{"compound": "α-SnSe", "space_group": "Pnma", "system": "Al substituting for Sn, 25% Al", "method": "LDA (VWN)", "theoretical E_LUMO − E_HOMO [eV]": 0.000}